{"formula": "surface reaction H2O2_ads → OOH_ads + H_ads on Ir(111) with 7.8 × 10¹⁴ cm⁻² of preadsorbed Cl", "case": "1.03 nm² cell", "xc": "harmonic transition-state theory on rev-vdW-DF2", "remark": "this method missed its lab check on clean surfaces' barriers; the layer rearranges into a higher form than its reference, and a lower one may exist; the search may have missed a lower arrangement of the layer; may be too fast, as any rise to the separated fragments isn't counted; a reactant or product has no intact minimum", "200 °C forward rate constant, log10(k/s⁻¹)": 4.1, "300 °C forward rate constant, log10(k/s⁻¹)": 5.7, "400 °C forward rate constant, log10(k/s⁻¹)": 6.8, "common logarithm of the reaction probability per surface collision from the gas phase at 300 °C, layer blocking not included": -6.5}
{"formula": "the reaction Ni(CH3N(CH2)CH2CH(CH3)O)(dmap)* → Ni(dmap)* + CH3N(CH2)CH2CH(CH3)O* on Ni(111)", "case": "dmap: 1-dimethylamino-2-propoxide", "xc": "harmonic transition-state theory on rev-vdW-DF2", "remark": "this method missed its lab check on barriers; the barrier may be too low, as DFT didn't follow the whole path", "200 °C forward rate constant, log10(k/s⁻¹)": 5.1, "300 °C forward rate constant, log10(k/s⁻¹)": 6.5, "400 °C forward rate constant, log10(k/s⁻¹)": 7.4, "log₁₀(k_−1/s⁻¹), reverse step, per site with θ = 1 for each reacting adsorbate, T = 300 °C": 6.1}
{"formula": "NH3* + O* → NH2* + OH* on Al-terminated D0₂₃-ZrAl3(110)", "xc": "harmonic transition-state theory on RPBE//rev-vdW-DF2", "remark": "the barrier may be too low, as DFT didn't follow the whole path", "log10(kf/s⁻¹) at 200 °C, per site at unit coverages": 5.0, "log10(kf/s⁻¹) at 300 °C, per site at unit coverages": 6.2, "log10(kf/s⁻¹) at 400 °C, per site at unit coverages": 6.9, "log₁₀(k_−1/s⁻¹), reverse step, per site with θ = 1 for each reacting adsorbate, T = 300 °C": 3.3}
{"formula": "the reaction SiFI3* → SiI3* + F* on Si-terminated ZrSi2(021) (axes c < a < b)", "xc": "harmonic transition-state theory on r2SCAN+rVV10//rev-vdW-DF2", "remark": "the same calculation in rev-vdW-DF2 missed its lab check on barriers; the path may rise further; only an estimate, as no saddle converged; further bonds break past the saddle", "200 °C forward rate constant, log10(k/s⁻¹)": 12.2, "300 °C forward rate constant, log10(k/s⁻¹)": 12.2, "400 °C forward rate constant, log10(k/s⁻¹)": 12.1, "log₁₀(k_−1/s⁻¹), reverse step, per site with θ = 1 for each reacting adsorbate, T = 300 °C": 1.5, "log10 of the reaction probability per gas-surface collision at 300 °C": 0.0}
{"formula": "CH2CHNCCH2(a) → CH2CNCCH2(a) + H(a) on CoSi2(110)-Co/Si", "xc": "harmonic transition-state theory on RPBE//rev-vdW-DF2", "remark": "the surface itself rearranges", "200 °C forward rate constant, log10(k/s⁻¹)": 6.0, "300 °C forward rate constant, log10(k/s⁻¹)": 7.4, "400 °C forward rate constant, log10(k/s⁻¹)": 8.4}
{"formula": "Zn(C2H5)2* → Zn(C2H5)* + C2H5* on Mo(110) precovered with 5.3 I atoms/nm²", "case": "1.12 nm² cell", "xc": "harmonic transition-state theory on RPBE//rev-vdW-DF2", "remark": "may be too fast, as any rise to the separated fragments isn't counted; the reactant is unbound in this method, so this means little", "200 °C forward rate constant, log10(k/s⁻¹)": 12.2, "300 °C forward rate constant, log10(k/s⁻¹)": 12.2, "400 °C forward rate constant, log10(k/s⁻¹)": 12.2}
{"formula": "O3* → O2* + O* on Rh(211) with 7.5 × 10¹⁴ O atoms/cm² present beforehand", "case": "1.07 nm² cell", "xc": "harmonic transition-state theory on r2SCAN+rVV10//rev-vdW-DF2", "remark": "the same calculation in rev-vdW-DF2 missed its lab check on clean surfaces' barriers; a stray imaginary mode, so a lower structure may lie near; an adsorbed state may be short-lived; it may split as it lands; the layer rearranges into a higher form than its reference, and a lower one may exist; no saddle, as the path falls straight to the products; the slab's lower magnetic state isn't used", "200 °C forward rate constant, log10(k/s⁻¹)": 12.9, "300 °C forward rate constant, log10(k/s⁻¹)": 12.8, "400 °C forward rate constant, log10(k/s⁻¹)": 12.8}
{"formula": "Si3H8* dissociation to SiH3SiH2SiH2* + H* on the (10-12) face of Si-terminated NbSi2 carrying 7.8 CH3O per nm²", "case": "1.53 nm² cell", "xc": "harmonic transition-state theory on RPBE//rev-vdW-DF2", "remark": "the surface itself rearranges; an adsorbed state may be short-lived; it may split as it lands; the barrier may be too high, as the path starts above the reactants' lowest state; the layer rearranges into a higher form than its reference, and a lower one may exist; the reactant is unbound in this method, so this means little", "200 °C forward rate constant, log10(k/s⁻¹)": -18.3, "300 °C forward rate constant, log10(k/s⁻¹)": -13.3, "400 °C forward rate constant, log10(k/s⁻¹)": -9.7}